First-principles data

Calculations on Sn2Pb2SSeTe2 (No. 166) (superlattice with a 4 + 4 repeat) with PET-MAD-S 1.6 (machine-learned potential) yield an atomic volume of 30.4 Å³/atom. With r2SCAN meta-GGA, we obtain for ordered GaSb0.5As0.5 (No. 156) (superlattice with a 4 + 4 repeat) an atomic volume of 25.8 Å³/atom.